Cs2LiSb [Cmcm], (010) surface, 8.7 Å film by DFT (PBEsol) -> electron affinity (EA) 1.16 eV
TlGeSbBr6 [P312], neutral oxygen interstitial, 27-atom supercell, referenced to the pure elements by DFT (PBEsol) -> E_f 2.40 eV
Ag3NO3Se [R3c], I substituting for Se, 1 in 4 by HSE06 hybrid DFT (remark: doubtful: it includes the strain energy of another functional's geometry) -> ΔE_sub 3.65 eV
BaSrPd2P2 [P-3m1], sulfur atom occupying a phosphorus lattice site, 1/8 substitution by r2SCAN meta-GGA -> a-axis length 4.190 Å, c 9.134 Å, ⟨d⟩ from the doped site to its 3 NNs 2.468 Å, relative change in mean atomic volume -0.288 %
Al5P3As2 [C2], neutral As vacancy, 30-atom cell by HSE06 hybrid DFT -> calculated largest energy gap near the Fermi level 1.022 eV, calculated occupied-unoccupied gap 0.591 eV, net μ_spin per cell 1 Bohr magnetons, maximum local spin moment 0.071 Bohr magnetons
CsLiPbSe2, (001) slab, film thickness ~10 Å, plane indexed on the ordered lattice by DFT (PBEsol) -> valence band maximum below the vacuum level 3.79 eV
Y3MoC3 [Cmcm], neutral carbon vacancy (site 2 of 2), 28-atom supercell, referenced to the pure elements by r2SCAN meta-GGA -> E_f 1.78 eV
Bi2Te2Se [P21/m], (010) surface plane, t_film = 10.8 Å by HSE06 hybrid DFT (remark: doubtful: the cell's symmetry or starting geometry may have kept it from a lower structure) -> valence band maximum below the vacuum level 5.47 eV
Ca2RhPdN [P4/mmm] by r2SCAN meta-GGA -> density of states within about 0.4 eV of the Fermi energy 0.418 states/eV per atom
MgSb2F8 [C2/m], two-dimensional crystal, 2-layer-thick film by HSE06+D3 -> calculated direct band gap 6.391 eV, harmonic average of the effective mass of holes over crystal directions 2.363 m_0
GaBNP [C2/m], two-dimensional crystal, 5-layer-thick film by r2SCAN+D3(BJ) -> electron affinity (EA) 3.97 eV
Si5C [P2/m], neutral silicon vacancy (site 3 of 5), supercell size: 24 atoms, chemical potential limit: Si-rich by HSE06 hybrid DFT (remark: doubtful: it includes the strain energy of another functional's geometry) -> E_f 1.67 eV